Calculated properties

r2SCAN+rVV10 gives C2H6K3O8P in P-1 a single-crystal elastic constant C44 of 10.0 GPa, a single-crystal elastic constant C55 of 20.7 GPa, a single-crystal elastic constant C66 of 7.0 GPa, a single-crystal elastic constant C14 of 3.0 GPa, a single-crystal elastic constant C15 of 3.2 GPa and a single-crystal elastic constant C16 of 0.6 GPa.

r2SCAN gives Ag2Au3Zn4 in C2/m a single-crystal elastic constant C11 of 185 GPa, a single-crystal elastic constant C12 of 102 GPa, a single-crystal elastic constant C13 of 83.7 GPa, a single-crystal elastic constant C22 of 186 GPa, a single-crystal elastic constant C23 of 85.5 GPa and a single-crystal elastic constant C33 of 180 GPa.

r2SCAN predicts that YZr2B6 in P6/mmm has a single-crystal elastic constant C11 of 508 GPa, a single-crystal elastic constant C12 of 45.8 GPa, a single-crystal elastic constant C13 of 105 GPa, a single-crystal elastic constant C33 of 408 GPa and a single-crystal elastic constant C44 of 226 GPa.

r2SCAN predicts that RuIrSi2 in Cm has a single-crystal elastic constant C11 of 503 GPa, a single-crystal elastic constant C12 of 170 GPa, a single-crystal elastic constant C13 of 251 GPa, a single-crystal elastic constant C22 of 441 GPa, a single-crystal elastic constant C23 of 116 GPa and a single-crystal elastic constant C33 of 402 GPa.

r2SCAN predicts that ZrTa2Mn3 in P4/mmm has a single-crystal elastic constant C11 of 410 GPa, a single-crystal elastic constant C12 of 111 GPa, a single-crystal elastic constant C13 of 110 GPa, a single-crystal elastic constant C33 of 398 GPa, a single-crystal elastic constant C44 of 69.6 GPa and a single-crystal elastic constant C66 of 73.5 GPa.

r2SCAN gives Y3ZnC in Pnma a single-crystal elastic constant C11 of 138 GPa, a single-crystal elastic constant C12 of 47.0 GPa, a single-crystal elastic constant C13 of 47.8 GPa, a single-crystal elastic constant C22 of 124 GPa, a single-crystal elastic constant C23 of 58.1 GPa and a single-crystal elastic constant C33 of 116 GPa.

r2SCAN gives Ni12Sn3As in P4/mmm a single-crystal elastic constant C11 of 279 GPa, a single-crystal elastic constant C12 of 146 GPa, a single-crystal elastic constant C13 of 148 GPa, a single-crystal elastic constant C33 of 280 GPa, a single-crystal elastic constant C44 of 102 GPa and a single-crystal elastic constant C66 of 101 GPa.

r2SCAN gives SrAgZn2 in Pmn21 a single-crystal elastic constant C44 of 19.3 GPa, a single-crystal elastic constant C55 of 22.1 GPa and a single-crystal elastic constant C66 of 19.2 GPa.

r2SCAN predicts that Ba2Co2Ge2N in P-1 has a single-crystal elastic constant C11 of 113 GPa, a single-crystal elastic constant C12 of 29.1 GPa, a single-crystal elastic constant C13 of 34.0 GPa, a single-crystal elastic constant C22 of 130 GPa, a single-crystal elastic constant C23 of 28.5 GPa and a single-crystal elastic constant C33 of 69.1 GPa.

r2SCAN predicts that Mg3RhPd2In3 in P-62m has a single-crystal elastic constant C11 of 146 GPa, a single-crystal elastic constant C12 of 89.6 GPa, a single-crystal elastic constant C13 of 75.6 GPa, a single-crystal elastic constant C33 of 81.2 GPa and a single-crystal elastic constant C44 of 42.7 GPa.

r2SCAN+rVV10 gives SrMo2O5(SeO3)2 in P-1 a single-crystal elastic constant C24 of -31.3 GPa, a single-crystal elastic constant C25 of -0.5 GPa, a single-crystal elastic constant C26 of 20.4 GPa, a single-crystal elastic constant C34 of -10.7 GPa, a single-crystal elastic constant C35 of 17.0 GPa and a single-crystal elastic constant C36 of 10.0 GPa.

r2SCAN predicts that Zr4FeIr in I422 has a single-crystal elastic constant C11 of 167 GPa, a single-crystal elastic constant C12 of 135 GPa, a single-crystal elastic constant C13 of 84.2 GPa, a single-crystal elastic constant C33 of 198 GPa, a single-crystal elastic constant C44 of 35.0 GPa and a single-crystal elastic constant C66 of 43.6 GPa.